DFT results

Formula & Symmetry & Functional & Result \\
\hline
VRh & Pmma & GGA-PBEsol & formation energy -0.35 eV/atom \\
C2N2Te3 & Pnma & rVV10 & bulk modulus 14 GPa \\